Calculated properties

According to PBE0-D3(BJ)//ωB97X-D3(BJ), the gas-phase ion-pair formation e⁻ + ZrCl4(NCMe) → ZrCl3(NCMe)⁺ + Cl⁻ + e⁻ (NCMe: acetonitrile) (remark: not checked against measurements) has a thermochemical threshold energy at 0 K of 6.95 eV.
At the B2GP-PLYP-D3(BJ)//ωB97X-D3(BJ) level, ion-pair production in the gas phase (e + CHClBr → CHCl⁺ + Br⁻ + e) (remark: not checked against measurements) shows a thermochemical threshold energy at 0 K of 8.78 eV.
According to r²SCAN-D4//ωB97X-D3(BJ), the gas-phase dissociative ionization e⁻ + SiCl2(NEt2) → SiCl(NEt2) + Cl⁺ + 2 e⁻ (remark: not checked against measurements) has a thermochemical threshold energy at 0 K of 16.00 eV.
According to r²SCAN-D4//ωB97X-D3(BJ), the reaction C2H5Br(g) + e⁻ → CH2Br(g) + CH3⁻(g) (parent molecule: bromoethane) (remark: not checked against measurements) has a thermochemical threshold energy at 0 K of 3.59 eV.
At the CCSD(T)//ωB97X-D3(BJ) level, the gas-phase dissociative electron attachment e⁻ + nPrOH → nPr + OH⁻ (parent molecule: 1-propanol) (remark: not checked against measurements) shows a thermochemical threshold energy at 0 K of 2.19 eV.
At the B2GP-PLYP-D3(BJ)//ωB97X-D3(BJ) level, the gas-phase ion-pair formation e⁻ + MnOF → MnO⁺ + F⁻ + e⁻ (remark: not checked against measurements) shows a thermochemical threshold energy at 0 K of 10.04 eV.
At the r²SCAN-D4//ωB97X-D3(BJ) level, the reaction Sn(NCO)4(g) + e⁻ → Sn(NCO)3(g) + NCO⁻(g) (remark: not checked against measurements) shows a thermochemical threshold energy at 0 K of -0.05 eV.
According to B2GP-PLYP-D3(BJ)//ωB97X-D3(BJ), the gas-phase dissociative electron attachment e⁻ + WSCl3 → WCl3 + S⁻ (remark: not checked against measurements) has a thermochemical threshold energy at 0 K of 3.26 eV.
According to B2GP-PLYP-D3(BJ)//ωB97X-D3(BJ), the POF⁺ + F + 2e⁻ channel in electron ionization of gaseous POF2 (remark: not checked against measurements) has a thermochemical threshold energy at 0 K of 15.14 eV.
According to r²SCAN-D4//ωB97X-D3(BJ), the gas-phase dissociative electron attachment e⁻ + InMe3(PH3) → InMe2(PH3)⁻ (as loosely held pieces) + CH3 (remark: not checked against measurements) has a thermochemical threshold energy at 0 K of 1.43 eV.
At the ωB97M-V//ωB97X-D3(BJ) level, the MoH + F⁺ + 2e⁻ channel in the electron ionization of gas-phase MoHF (remark: not checked against measurements) shows a thermochemical threshold energy at 0 K of 22.52 eV.
According to PBE0-D3(BJ)//ωB97X-D3(BJ), the gas-phase dissociative ionization e⁻ + InCl2(NiPr2) → InCl2 + NiPr2⁺ (rearranged) + 2 e⁻ (remark: not checked against measurements) has a thermochemical threshold energy at 0 K of 7.44 eV.
According to B2GP-PLYP-D3(BJ)//ωB97X-D3(BJ), the gas-phase dissociative ionization e⁻ + RhCp(CO)(CNMe) → Rh(CO)(CNMe)⁺ + Cp + 2 e⁻ (CNMe: methyl isocyanide) (remark: not checked against measurements; a ground state's spin is unsure) has a thermochemical threshold energy at 0 K of 10.83 eV.
According to r²SCAN-D4//ωB97X-D3(BJ), the gas-phase dissociative electron attachment e⁻ + MoO2Cl(NEt2) → MoO2Cl⁻ + NEt2 (remark: not checked against measurements; a ground state's spin is unsure) has a thermochemical threshold energy at 0 K of 1.30 eV.
According to r²SCAN-D4//ωB97X-D3(BJ), the gas-phase ion-pair formation e⁻ + AlH2(nBu) → AlH(nBu)⁺ + H⁻ + e⁻ (remark: not checked against measurements) has a thermochemical threshold energy at 0 K of 8.80 eV.
At the r²SCAN-D4//ωB97X-D3(BJ) level, the gas-phase dissociative ionization e⁻ + NO3 → NO2⁺ + O + 2 e⁻ (parent molecule: the neutral radical of the nitrato ligand) (remark: not checked against measurements) shows a thermochemical threshold energy at 0 K of 12.12 eV.
At the ωB97M-V//ωB97X-D3(BJ) level, the gas-phase dissociative ionization e⁻ + Rh(MeCp)(cod) → Rh(MeCp)⁺ + cod + 2 e⁻ (cod: 1,5-cyclooctadiene) (remark: not checked against measurements) shows a thermochemical threshold energy at 0 K of 9.76 eV.
According to PBE0-D3(BJ)//ωB97X-D3(BJ), the gas-phase ion-pair formation e⁻ + SiCl3(NEt2) → SiCl3⁻ + NEt2⁺ (rearranged) + e⁻ (remark: not checked against measurements) has a thermochemical threshold energy at 0 K of 6.31 eV.
According to PBE0-D3(BJ)//ωB97X-D3(BJ), the gas-phase dissociative electron attachment e⁻ + Mo(acac) → Mo + acac⁻ (acac: acetylacetonato) (remark: not checked against measurements; a ground state's spin is unsure) has a thermochemical threshold energy at 0 K of 0.33 eV.
At the B2GP-PLYP-D3(BJ)//ωB97X-D3(BJ) level, the gas-phase ion-pair formation e⁻ + SiH3(StBu) → SiH3⁻ + StBu⁺ (rearranged) + e⁻ (remark: not checked against measurements) shows a thermochemical threshold energy at 0 K of 8.67 eV.
At the B2GP-PLYP-D3(BJ)//ωB97X-D3(BJ) level, the gas-phase dissociative electron attachment e⁻ + MoCl2(OMe) → MoCl2⁻ + OCH3 (remark: not checked against measurements) shows a thermochemical threshold energy at 0 K of 1.61 eV.
According to PBE0-D3(BJ)//ωB97X-D3(BJ), the gas-phase dissociative ionization e⁻ + NiCp(allyl) → NiCp⁺ + allyl + 2 e⁻ (remark: not checked against measurements; the double hybrid and the other functionals disagree) has a thermochemical threshold energy at 0 K of 9.65 eV.
According to CCSD(T)//ωB97X-D3(BJ), the gas-phase dissociative ionization e⁻ + TiEtCl → TiCl⁺ + C2H5 + 2 e⁻ (remark: not checked against measurements) has a thermochemical threshold energy at 0 K of 9.70 eV.
At the B2GP-PLYP-D3(BJ)//ωB97X-D3(BJ) level, the gas-phase dissociative electron attachment e⁻ + InMe2(OH2) → InMe(OH2)⁻ (as loosely held pieces) + CH3 (remark: not checked against measurements) shows a thermochemical threshold energy at 0 K of 0.86 eV.